Calculated properties

epsilon-In₂S₃, As dopant on a S site (As_S), 1 in 18
functional: r²SCAN
a-axis length: 6.638 Å
lattice constant c: 17.77 Å
average of the 4 shortest interatomic distances from the doping site: 2.728 Å
lattice volume change on a per-atom basis: 1.169 %

In₆Ga (C2/m, monoclinic), Cd dopant on an In site (Cd_In) (next to 2 Ga and 10 In), 1 in 24
functional: HSE06
energy of substitution: 0.11 eV

Sr₃Al₂As₄ (C2/c, monoclinic), Ni dopant on an Al site (Ni_Al), 1 in 8
functional: HSE06
remark: doubtful: it includes the strain energy of another functional's geometry
energy of substitution: 1.79 eV

RbO₈ (P1̄, triclinic), Ba dopant on a Rb site (Ba_Rb), 16.7% Ba
functional: HSEsol
DOS near EF (about ±0.4 eV): 0.152 states/eV per atom

ordered Sn₀.₀₆₂₅Ge₀.₇₅Si₀.₁₈₇₅ (Pm, monoclinic), Al dopant on a Ge site (Al_Ge) (site 9 of 12), 1 in 24
functional: HSE06
remark: doubtful: the cell isn't fully relaxed
energy of substitution: 0.52 eV

Cs2TlRuF6 (Fm-3m), (110) surface, 6.5 Å film
functional: r²SCAN
γ_surf: 0.15 J/m2

Ca₄MgTe₅ (Immm, orthorhombic)
functional: HSE06
remark: doubtful: it includes the strain energy of another functional's geometry
ΔEf: -1.64 eV/atom

Zr2TaTe6 (C2/m), sheet, 1 layer
functional: r2SCAN+D3(BJ)
ΔEf: -0.71 eV/atom

SrGa₆ (101) surface (P4/nbm, tetragonal), 11.9 Å film
functional: HISS
theoretical energy gap: 0.00 eV

fergusonite LaNbO₄ (C2/c, monoclinic), Ru dopant on a Nb site (Ru_Nb), 25% Ru
functional: PBEsol+SOC
total spin moment per cell: 1.03 μ_B
maximum spin magnetic moment on a single atom: 0.627 μ_B
maximum on-site orbital magnetic moment (absolute value): 0.029 μ_B

W₅Mo₇ (100) surface (C2/m, monoclinic), 13.3 Å film
functional: HSE06
remark: doubtful
DOS near EF (about ±0.2 eV): 0.468 states/eV per atom

φ-AgIn2 (I4/mcm), Fe substituting for Ag, 1 in 8
functional: r²SCAN
a-axis length: 6.895 Å
lattice constant c: 5.576 Å
average of the 10 shortest interatomic distances from the doping site: 2.863 Å
lattice volume change on a per-atom basis: -1.390 %